## triclinic La(H2PO2)3·H2O (P-1)
DFT-HSE06 results
calculated layer band gap: 6.55 eV